First-principles data

Crystal & Symmetry & System & measured & Method & Remark & Result \\
\hline
CaY$_{4}$Ga$_{3}$ & I4/mcm & - & - & DFT (r2SCAN) & - & E$_{form}$ -0.58 eV/atom \\
Rb2Zn2P2Cl & I4/mmm & - & - & DFT-PBEsol & - & total magnetic moment per atom 0.00 Bohr magnetons per atom \\
Fe$_{3}$AlSn$_{2}$ & P6/mmm & - & - & DFT (r2SCAN) & - & total magnetic moment per atom 0.00 Bohr magnetons per atom \\
Ag$_{2}$GaAlTe$_{4}$ & I$\bar{4}$ & temperature: 600, bands: hse06, carriers: electrons, doping: 19 & - & strained cells' levels (r2SCAN, without spin-orbit coupling) & - & CBM deformation potential E$_{def}$ 6.0 eV \\
CaTi$_{2}$O$_{5}$ & C2/c & - & - & a learned potential, harmonic, on a structure that the potential relaxed and DFT didn't & - & lowest Γ-point optical phonon frequency from a machine-learned potential (negative if imaginary) 95 cm^-1; maximum phonon frequency at Γ from a machine-learned interatomic potential (no NAC) 793 cm^-1; minimum phonon frequency over cell-doubling q-points with a machine-learned interatomic potential (negative values denote imaginary frequencies) 76 cm^-1; largest imaginary phonon frequency from a machine-learning potential (given as negative, 0 if none) 0 cm^-1; phonon ω$_{max}$ (MLIP) 941 cm^-1; MLIP-predicted mean phonon wavenumber 384 cm^-1 \\
(101) In$_{4}$GeTe$_{5}$ surface & I4/m & - & - & r2SCAN+rVV10 & - & WF 4.35 eV \\
Sc$_{8}$OsIr$_{7}$ & Pm$\bar{3}$m & - & - & DFT (r2SCAN) & - & total magnetic moment per atom 0.00 Bohr magnetons per atom \\
Ba$_{8}$Pd$_{3}$Pt$_{2}$ & C2/m & - & - & DFT (r2SCAN) & - & rigidity modulus 9 GPa; modulus of elasticity in tension 23 GPa \\
CoTi$_{4}$I$_{3}$ & Amm2 & - & - & DFT (r2SCAN) & - & atomic volume 28.4 Å³ per atom \\
KSr$_{3}$Hf$_{2}$Nb$_{2}$O$_{12}$ & P$\bar{4}$m2 & temperature: 300 & - & PET-OMAD, anharmonic (SCPH), static frequency at 300 K, on a structure that the potential relaxed and DFT didn't & - & static ω(Γ) of the lowest optical branch at T = 300 K (SCPH, MLIP) -37 cm^-1 \\
KSnSb & P3m1 & - & - & hybrid DFT (HSE06) & - & E$_{form}$ -0.37 eV/atom \\
Cu$_{3}$RuO$_{6}$ & R$\bar{3}$ & - & - & DFT (r2SCAN) & - & width of the hyperbolic energy window 0.00 eV; metric chroma (C*) 8; L* value 73; a* -4; CIELAB b* 7; solar absorptivity of a planar surface 56 % \\
RaSr$_{2}$PbTe$_{4}$ & Cmmm & temperature: 600, doping: 21 & - & r2SCAN's bands with HSE06's correction to the gap (with spin-orbit coupling) & - & calculated band gap with SOC (negative for band overlap) 2.24 eV \\
(10$\bar{1}$1) Ti$_{2}$TlC surface & P6$_{3}$/mmc & - & - & DFT (r2SCAN) & - & surface energy per unit area 1.89 J/m^2 \\
(100) magnesium monoxide surface & - & - & ionisation energy = 6.7 eV (rock-salt, (100) face) & r2SCAN+rVV10 & - & VBM depth below vacuum 5.46 eV \\
Cu$_{2}$BeGeS$_{4}$ & I$\bar{4}$ & - & - & hybrid DFT (HSE06) & - & calculated lowest direct bandgap 2.33 eV; calculated E$_{g}$ (with SOC) 2.19 eV \\
SrLaGaSnO6 & P21 & wavelength: 248, thickness: 2000, diameter: 50, bias: 3, gap: HSE06, bands: semilocal, hole mobility: 10.6, shift: 0.28 & - & a device simulation on DFT inputs & with an input set by hand & mobility μ$_{p}$ of holes in the photodiode material 10.6 cm² V⁻¹ s⁻¹ \\
Pd$_{3}$Se$_{2}$ & R32 & - & - & DFT (r2SCAN) & - & rigidity modulus 33 GPa; modulus of elasticity in tension 89 GPa \\
LiPdH$_{3}$ & R$\bar{3}$c & spin-orbit: if heavy & - & isotropic Eliashberg theory in r2SCAN & - & T$_{c}$ (isotropic Migdal–Eliashberg) 4.3 K \\
MgZnO$_{2}$ & R$\bar{3}$m & temperature: 300 & - & Boltzmann equation in PET-MAD, on a structure that the potential relaxed and DFT didn't & - & MLIP-BTE fraction of phonon thermal conductivity arising from intermode tunneling at 300 K 4.04 %; four-phonon scattering fraction for heat-carrying phonons at 300 K (BTE, MLIP) 7.8 %; MLIP-BTE mean free path Λ$_{50}$ at 50% thermal conductivity accumulation at 300 K 18.3 nm; a-axis lattice thermal conductivity at 300 K (BTE, machine-learned potential) 12.54 W/(m K); phononic thermal conductivity κ$_{ph}$ parallel to the crystallographic b axis at 300 K from the BTE with a machine learning potential (MLP) 12.54 W/(m K); MLIP-based BTE lattice thermal conductivity along c at 300 K 10.28 W/(m K) \\
Ga$_{2}$Ge$_{2}$O$_{7}$ & C2/m & - & - & hybrid DFT (HSE06) & - & calculated lowest direct bandgap 4.61 eV; ρ$_{calc}$ 5.32 g/cc; formation energy with respect to competing phases 69 meV atom⁻¹ \\
beryllium phosphorus nitride & R$\bar{3}$ & - & - & DFT (r2SCAN) & - & rigidity modulus 149 GPa; modulus of elasticity in tension 370 GPa \\
K$_{2}$CdGeSe$_{4}$ & Pca2$_{1}$ & - & - & r2SCAN+rVV10 & - & atomic volume 29.4 Å³ per atom \\
Li$_{5}$Ag$_{4}$Sb$_{3}$ & P31m & - & - & DFT (r2SCAN) & - & atomic volume 18.6 Å³ per atom \\